DFT results

TM gives monoclinic La2CoRh2Ni (space group C2/m) ([010] axis strained uniaxially by +0.8%) a density of states within about 0.2 eV of the Fermi energy of 0.770 states/eV per atom.

BLYP predicts that rhombohedral Sc4Zn3Mg (space group R-3m) (at the lattice parameters of Sc4Zn3Al) has a density of states within about 0.2 eV of the Fermi energy of 1.036 states/eV per atom.

SOGGA predicts that V2AlC MAX phase ([11-20] axis strained uniaxially by -3%) has a density of states within about 0.2 eV of the Fermi energy of 0.534 states/eV per atom, an E_strain of 11.66 meV/atom and a σ_uniaxial (tensile > 0) of -10.54 GPa.

MS0 predicts that monoclinic Ti2TaWC4 (space group P2/m) has a density of states within about 0.2 eV of the Fermi energy of 0.314 states/eV per atom.